## La4O (R-3m), sulfur atom occupying an oxygen lattice site (SO), sublattice concentration 1/7
DFT-r2SCAN results
substitution energy: 1.6 eV

## ferroelectric LiNbO3 (R3c), Pt substituting for Nb, 1 in 8
DFT-PBEsol results
substitution energy: 9.1 eV

## CuInSiTe4 (I-4), zinc atom occupying an indium lattice site (ZnIn), sublattice concentration 1/5
DFT (LDA) results
substitution energy: 0.2 eV

## Mn4N3 (I4/mmm), chromium atom occupying a manganese lattice site (CrMn) (5-fold site), sublattice concentration 1/20
DFT-PBEsol results
substitution energy: -0.3 eV

## Zr4CN3 (P-1), Cl substituting for C, 1 in 4
PET-OMAD-S (machine-learned potential) results
substitution energy: 1.4 eV

## C11b MoGe2, silicon atom occupying a germanium lattice site (SiGe), sublattice concentration 1/18
DFT-PBEsol results
substitution energy: -0.4 eV

## SrGa4O7 (C2/c), Hg substituting for Ga (site 1 of 2), 1 in 8
mBEEF results
remark: doubtful: it includes the strain energy of another functional's geometry
substitution energy: 6.2 eV

## Ca4Au5Si3 (Cm), tin atom occupying a silicon lattice site (SnSi) (site 3 of 3), sublattice concentration 1/9
DFT-PBEsol results
substitution energy: 0.0 eV

## 1T-HfTe2, sulfur atom occupying a tellurium lattice site (STe), sublattice concentration 1/18
rVV10 results
substitution energy: -1.3 eV

## stannite-type Cu2CdSnTe4, platinum atom occupying a cadmium lattice site (PtCd), sublattice concentration 1/4
DFT-HSE06 results
substitution energy: 1.5 eV

## beta-YbBO3, gallium atom occupying a boron lattice site (GaB), sublattice concentration 1/8
SOGGA11 results
substitution energy: 3.5 eV

## Ni5Cu3In4 (P3m1), Sn substituting for In (next to 3 Cu, 3 In and 8 Ni), 1 in 12
BEEF-vdW results
remark: doubtful: it includes the strain energy of another functional's geometry
substitution energy: -0.1 eV

## Zr4PN2 (Cmcm), carbon atom occupying a nitrogen lattice site (CN), sublattice concentration 1/8
DFT-r2SCAN results
substitution energy: 1.4 eV

## MgZn5S4Se2 (P3m1), iodine atom occupying a selenium lattice site (ISe) (next to 3 Mg and 1 Zn), sublattice concentration 1/6
DFT-HSE06 results
remark: doubtful: it includes the strain energy of another functional's geometry
substitution energy: 2.7 eV

## Hf3ZrS3Se5 (P1), Cl substituting for Se (site 1 of 5), 1 in 10
DFT-r2SCAN results
remark: doubtful: it includes the strain energy of another functional's geometry
substitution energy: -0.4 eV

## A15 Ta3Au (Pm-3n), Pb substituting for Ta, 1 in 24
DFT-PBEsol results
substitution energy: 1.4 eV